1. BN (space group F-43m), Na on B's site: r2SCAN (remark: the spin is unsure; this charge state isn't settled) Na site-projected magnetic moment inside the PAW augmentation sphere, defect charge 0 0.04 Bohr magnetons
2. B-Ta2O5 (space group C2/c), Na substitutional on Ta: r2SCAN (remark: the spin is unsure; this charge state isn't settled) Na site-projected magnetic moment inside the PAW augmentation sphere, defect charge +4 0.00 Bohr magnetons, Na site-projected magnetic moment inside the PAW augmentation sphere, defect charge -1 0.00 Bohr magnetons
3. 4H-SiC (space group P63mc), Na substitutional on Si, at the 2a Wyckoff position with 4 C nearest neighbours, average distance 1.88 Å: r2SCAN (remark: the spin is unsure) Na site-projected magnetic moment inside the PAW augmentation sphere, defect charge -1 0.03 Bohr magnetons, Na site-projected magnetic moment inside the PAW augmentation sphere, defect charge -2 0.01 Bohr magnetons
4. ferroelectric LiNbO3 (space group R3c), Na on Nb's site: r2SCAN (remark: this charge state isn't settled) Na site-projected magnetic moment inside the PAW augmentation sphere, defect charge +3 0.00 Bohr magnetons, Na site-projected magnetic moment inside the PAW augmentation sphere, defect charge +1 0.00 Bohr magnetons
5. anatase (TiO2), Na substitutional on Ti: r2SCAN (remark: the spin is unsure; this charge state isn't settled) Na site-projected magnetic moment inside the PAW augmentation sphere, defect charge +3 0.00 Bohr magnetons, Na site-projected magnetic moment inside the PAW augmentation sphere, defect charge +2 0.00 Bohr magnetons, Na site-projected magnetic moment inside the PAW augmentation sphere, defect charge 0 0.00 Bohr magnetons